DFT results

[DFT-r2SCAN] tetragonal LaC2 (I4/mmm), (110) face, 8.4 Å film: work function φ = 2.3 eV
[PBE+D3(BJ)] HfZrBr3Cl3 (P31m), Se substituting for Cl, 11.1% Se: electronic density of states near the Fermi level (within about 0.4 eV) = 0.171 states/eV per atom